Calculated properties

Q: What does DD-PBE0 on HSE06 geometries give for an Al vacancy adjacent to S incorporated on the N sublattice in wurtzite aluminum nitride (charge 0, spin 1, about Cs symmetry, nucleus: Al with 4 N at 1.88 to 1.89 Å, 1.89 Å from the atom with the most spin, mean of 2 alike)?
A: The ²⁷Al C_Q is 4.34 MHz and the spin density integrated over the atom's Voronoi cell is 0.003 electrons.

Q: What does r2SCAN on HSE06 geometries give for Ge incorporated on the Al sublattice adjacent to Ca incorporated on the Al sublattice in alpha-aluminum oxide (charge -1, spin 1/2, about C3 symmetry, nucleus: Al with 6 O at 1.85 to 2.00 Å, 3.54 Å from the atom with the most spin, mean of 3 alike) (remark: this charge is never the stable one)?
A: The ²⁷Al C_Q is -3.74 MHz and the spin density integrated over the atom's Voronoi cell is 0.002 electrons.